compound	symmetry	method	result
C5H8O5Zn	P21/c	r2SCAN+rVV10	V_zz at the Zn nucleus 2.92 ×10²¹ V/m²; quadrupole asymmetry parameter for zinc 0.91; Zn quadrupolar coupling constant C_Q (absolute value) 8.62 MHz; Zn NQR frequency ν_NQR (highest line) 2.31 MHz
LaY2ScO	P4/mmm	r²SCAN	V_zz at the Sc nucleus -2.50 ×10²¹ V/m²; quadrupole asymmetry parameter for scandium 0.44; Sc quadrupolar coupling constant C_Q (absolute value) 13.3 MHz; Sc NQR frequency ν_NQR (highest line) 2.79 MHz; V_zz at the O nucleus -0.85 ×10²¹ V/m²; quadrupole asymmetry parameter for oxygen 0.12
AlGa2MgBa	I-4m2	r²SCAN	V_zz at the Al nucleus -0.91 ×10²¹ V/m²; quadrupole asymmetry parameter for aluminum 0.00; Al quadrupolar coupling constant C_Q (absolute value) 3.24 MHz; Al NQR frequency ν_NQR (highest line) 0.971 MHz
PdK2S2	Immm	r²SCAN	V_zz at the K nucleus 1.56 ×10²¹ V/m²; quadrupole asymmetry parameter for potassium 0.39; K quadrupolar coupling constant C_Q (absolute value) 2.27 MHz; K NQR frequency ν_NQR (highest line) 1.16 MHz; V_zz at the S nucleus -9.54 ×10²¹ V/m²; quadrupole asymmetry parameter for sulfur 0.34
RuInSn	P4/nmm	r²SCAN	V_zz at the Ru nucleus -0.27 ×10²¹ V/m²; quadrupole asymmetry parameter for ruthenium 0.00; Ru quadrupolar coupling constant C_Q (absolute value) 2.99 MHz; Ru NQR frequency ν_NQR (highest line) 0.896 MHz; V_zz at the In nucleus -7.43 ×10²¹ V/m²; quadrupole asymmetry parameter for indium 0.00
Sr6BiO8	Fm-3m	r²SCAN	V_zz at the Sr nucleus 5.80 ×10²¹ V/m²; quadrupole asymmetry parameter for strontium 0.66; Sr quadrupolar coupling constant C_Q (absolute value) 42.8 MHz; Sr NQR frequency ν_NQR (highest line) 6.87 MHz; V_zz at the Bi nucleus 0.00 ×10²¹ V/m²
laurionite-type BaOHI	-	r2SCAN+rVV10	V_zz at the I nucleus -2.99 ×10²¹ V/m²; quadrupole asymmetry parameter for iodine 0.17; I quadrupolar coupling constant C_Q (absolute value) 49.7 MHz; I NQR frequency ν_NQR (highest line) 14.8 MHz
MoAl2Sr3O9	P-3m1	r²SCAN	V_zz at the Al nucleus 0.63 ×10²¹ V/m²; quadrupole asymmetry parameter for aluminum 0.00; Al quadrupolar coupling constant C_Q (absolute value) 2.23 MHz; Al NQR frequency ν_NQR (highest line) 0.668 MHz; V_zz at the Mo nucleus 0.38 ×10²¹ V/m²; quadrupole asymmetry parameter for molybdenum 0.00
Sn2CuCoHf2	P3m1	r²SCAN	V_zz at the Co nucleus 0.01 ×10²¹ V/m²; V_zz at the Cu nucleus 0.65 ×10²¹ V/m²; quadrupole asymmetry parameter for copper 0.00; Cu quadrupolar coupling constant C_Q (absolute value) 3.46 MHz; Cu NQR frequency ν_NQR (highest line) 1.73 MHz
eta-Zn2Ti4N	-	r²SCAN	V_zz at the Zn nucleus 2.75 ×10²¹ V/m²; quadrupole asymmetry parameter for zinc 0.00; Zn quadrupolar coupling constant C_Q (absolute value) 8.12 MHz; Zn NQR frequency ν_NQR (highest line) 2.44 MHz; V_zz at the N nucleus 0.10 ×10²¹ V/m²; quadrupole asymmetry parameter for nitrogen 0.00
TiCoFrOF5	Imma	r2SCAN+U	V_zz at the Fr nucleus 4.23 ×10²¹ V/m²; quadrupole asymmetry parameter for francium 0.06; V_zz at the Co nucleus 8.90 ×10²¹ V/m²; quadrupole asymmetry parameter for cobalt 0.71; Co quadrupolar coupling constant C_Q (absolute value) 90.4 MHz; Co NQR frequency ν_NQR (highest line) 18.3 MHz
Na3ZrF7	Cm	r²SCAN	V_zz at the Zr nucleus 3.20 ×10²¹ V/m²; quadrupole asymmetry parameter for zirconium 0.13; Zr quadrupolar coupling constant C_Q (absolute value) 13.6 MHz; Zr NQR frequency ν_NQR (highest line) 4.07 MHz